Calculated properties

We ran r2SCAN meta-GGA on MoGeAs [C2/m] and found that its shear modulus is 102 GPa, its Young's modulus (Y) is 250 GPa, its lateral contraction ratio ν is 0.22, its theoretical density is 8.00 g/cm³, its inverse volume compressibility is 149 GPa and its A^U is 0.37.
We ran r2SCAN meta-GGA on MnCo4Ga3 [R-3m] and found that its shear modulus is 78.7 GPa, its Young's modulus (Y) is 204 GPa, its lateral contraction ratio ν is 0.30, its theoretical density is 8.84 g/cm³, its inverse volume compressibility is 168 GPa and its A^U is 2.3.
We ran r2SCAN meta-GGA on hexagonal ScZrPd₄Ga₂ [P6̄m2] and found that its shear modulus is 42.4 GPa, its Young's modulus (Y) is 116 GPa, its lateral contraction ratio ν is 0.37, its theoretical density is 8.56 g/cm³, its inverse volume compressibility is 145 GPa and its A^U is 0.21.
We ran r2SCAN meta-GGA on AgRuSbO6 [C2/c] and found that its shear modulus is 41.0 GPa, its Young's modulus (Y) is 108 GPa, its lateral contraction ratio ν is 0.32, its theoretical density is 6.32 g/cm³, its inverse volume compressibility is 81.8 GPa and its A^U is 2.0.
When monoclinic Ba₂Ga₂Ge₂P [C2/m] is calculated with r2SCAN meta-GGA, the shear modulus is 25.1 GPa, the Young's modulus (Y) is 63.5 GPa, the lateral contraction ratio ν is 0.27, the theoretical density is 5.48 g/cm³, the inverse volume compressibility is 44.4 GPa and the A^U is 1.4.
When monoclinic Ba₃Ga₁₀GeO₂₀ [C2/m] is calculated with r2SCAN meta-GGA, the shear modulus is 54.5 GPa, the Young's modulus (Y) is 142 GPa, the lateral contraction ratio ν is 0.31, the theoretical density is 5.51 g/cm³, the inverse volume compressibility is 121 GPa and the A^U is 0.29.
We ran r2SCAN meta-GGA on monoclinic Ca₂LaCo₄Ga₂ [C2/m] and found that its shear modulus is 27.9 GPa, its Young's modulus (Y) is 73.5 GPa, its lateral contraction ratio ν is 0.32, its theoretical density is 5.68 g/cm³, its inverse volume compressibility is 65.5 GPa and its A^U is 1.4.
When Zr3Ni4Si2 [P-62m] is calculated with r2SCAN meta-GGA, the shear modulus is 69.7 GPa, the Young's modulus (Y) is 184 GPa, the lateral contraction ratio ν is 0.32, the theoretical density is 7.07 g/cm³, the inverse volume compressibility is 169 GPa and the A^U is 1.4.
We ran r²SCAN+rVV10 on Cu2CdSiTe2Se2 [Fmm2] and found that its shear modulus is 24.0 GPa, its Young's modulus (Y) is 63.9 GPa, its lateral contraction ratio ν is 0.33, its theoretical density is 5.71 g/cm³, its inverse volume compressibility is 62.1 GPa and its A^U is 0.87.
When tetragonal Ti₄Rh₅Al [P4/mmm] is calculated with r2SCAN meta-GGA, the shear modulus is 64.0 GPa, the Young's modulus (Y) is 174 GPa, the lateral contraction ratio ν is 0.36, the theoretical density is 8.44 g/cm³, the inverse volume compressibility is 206 GPa and the A^U is 0.15.
When V15Al [Pm-3m] is calculated with r2SCAN meta-GGA, the shear modulus is 52.2 GPa, the Young's modulus (Y) is 141 GPa, the lateral contraction ratio ν is 0.35, the theoretical density is 6.07 g/cm³, the inverse volume compressibility is 156 GPa and the A^U is 0.53.
When tetragonal Co₂Ni₉Pd [P4/mmm] is calculated with r2SCAN meta-GGA, the shear modulus is 94.8 GPa, the Young's modulus (Y) is 247 GPa, the lateral contraction ratio ν is 0.30, the theoretical density is 9.47 g/cm³, the inverse volume compressibility is 211 GPa and the A^U is 0.86.
We ran r²SCAN+rVV10 on monoclinic C₁₀H₈CoN₁₄ [C2/c] and found that its shear modulus is 5.6 GPa, its Young's modulus (Y) is 15.6 GPa, its lateral contraction ratio ν is 0.39, its theoretical density is 1.73 g/cm³, its inverse volume compressibility is 21.0 GPa and its A^U is 4.1.
We ran r²SCAN+U on Mo2Si4O7(PO4)4 [P-1] and found that its shear modulus is 29.8 GPa, its Young's modulus (Y) is 68.1 GPa, its lateral contraction ratio ν is 0.14, its theoretical density is 2.89 g/cm³, its inverse volume compressibility is 26.0 GPa and its A^U is 2.7.
When monoclinic Sc₅Se₅S₂ [C2/m] is calculated with r2SCAN meta-GGA, the shear modulus is 41.5 GPa, the Young's modulus (Y) is 106 GPa, the lateral contraction ratio ν is 0.28, the theoretical density is 4.44 g/cm³, the inverse volume compressibility is 79.5 GPa and the A^U is 0.53.
We ran r2SCAN meta-GGA on orthorhombic SrPdAs₂ [Cmcm] and found that its shear modulus is 26.7 GPa, its Young's modulus (Y) is 71.7 GPa, its lateral contraction ratio ν is 0.34, its theoretical density is 6.45 g/cm³, its inverse volume compressibility is 75.8 GPa and its A^U is 0.42.
We ran r²SCAN+rVV10 on Cu2ZnNiTe4 [I-42m] and found that its shear modulus is 10.8 GPa, its Young's modulus (Y) is 30.4 GPa, its lateral contraction ratio ν is 0.41, its theoretical density is 6.32 g/cm³, its inverse volume compressibility is 57.9 GPa and its A^U is 2.1.
When C16H13N3S [P-1] is calculated with r²SCAN+rVV10, the shear modulus is 5.1 GPa, the Young's modulus (Y) is 13.5 GPa, the lateral contraction ratio ν is 0.33, the theoretical density is 1.43 g/cm³, the inverse volume compressibility is 11.5 GPa and the A^U is 5.2.
When Y2NiSn [P21/m] is calculated with r2SCAN meta-GGA, the shear modulus is 35.4 GPa, the Young's modulus (Y) is 91.6 GPa, the lateral contraction ratio ν is 0.30, the theoretical density is 6.11 g/cm³, the inverse volume compressibility is 74.0 GPa and the A^U is 1.5.
When tetragonal Ta₄AlB [P4/mcc] is calculated with r2SCAN meta-GGA, the shear modulus is 136 GPa, the Young's modulus (Y) is 336 GPa, the lateral contraction ratio ν is 0.24, the theoretical density is 13.8 g/cm³, the inverse volume compressibility is 215 GPa and the A^U is 0.27.
When Y3CuSnSe7 [P63] is calculated with r2SCAN meta-GGA, the shear modulus is 24.7 GPa, the Young's modulus (Y) is 64.4 GPa, the lateral contraction ratio ν is 0.30, the theoretical density is 5.66 g/cm³, the inverse volume compressibility is 53.2 GPa and the A^U is 0.25. When it is measured, the density is 5.8564 g/cm³ (hexagonal, calculated from X-ray cell).
When cubic LiCu₃TiSe₄ [P4̄3m] is calculated with r2SCAN meta-GGA, the shear modulus is 22.2 GPa, the Young's modulus (Y) is 57.9 GPa, the lateral contraction ratio ν is 0.30, the theoretical density is 5.01 g/cm³, the inverse volume compressibility is 49.0 GPa and the A^U is 0.07.
When trigonal Ti₆ON [P3̄1c] is calculated with r2SCAN meta-GGA, the shear modulus is 76.0 GPa, the Young's modulus (Y) is 198 GPa, the lateral contraction ratio ν is 0.30, the theoretical density is 4.82 g/cm³, the inverse volume compressibility is 166 GPa and the A^U is 0.33.
When monoclinic Mg₂Ag₂Al [C2/c] is calculated with r2SCAN meta-GGA, the shear modulus is 31.9 GPa, the Young's modulus (Y) is 81.4 GPa, the lateral contraction ratio ν is 0.28, the theoretical density is 5.38 g/cm³, the inverse volume compressibility is 53.7 GPa and the A^U is 1.5.